Computed values

## gaseous MgI
PBE0-D3(BJ) results
coordination bond length Mg-I, central atom to ligand: 2.589 Å
IAO charge on the central Mg: 0.81 e
net Bader charge on the Mg center: 0.82 e

## gaseous MgI(NH2)⁻, doublet, anion of: amidoiodomagnesium
ωB97X-D3(BJ) results
d(Mg–I): 2.704 Å
d(Mg–N): 1.944 Å
angle between the Mg–I and Mg–N bonds: 114 deg